[r²SCAN] asymmetric Σ23 high-angle grain boundary of bcc Mo, (5 -14 3)/(-5 -13 6), 40.5°, hosting an C interstitial, site ranked 69 of 82 from the most stable by a learned potential, 0.66 solute atoms per nm²: minimum C–Mo separation = 1.94 Å, net Bader charge of the C solute atom = -1.55 e, Voronoi volume of the C solute = 9.3 Å^3